Computed values

amorphous mixed oxide of indium, gallium and zinc in the atomic proportions 2:1:3, 10 non-hydroxyl O atoms (those within 4 Å of the defect) at interstitial H (charge +1; as a hydroxyl; nearest metals Ga at 2.4 Å, Zn at 2.6 Å, Zn at 2.7 Å, In at 2.7 Å and Ga at 3.0 Å)
functional: DFT-r2SCAN
remark: not checked against measurements; a learned potential made the glass; without the cell's charged background, about 0.2 eV higher per unit of positive charge
mean initial-state O 1s binding-energy shift (relative to the same atoms without the defect): 0.10 eV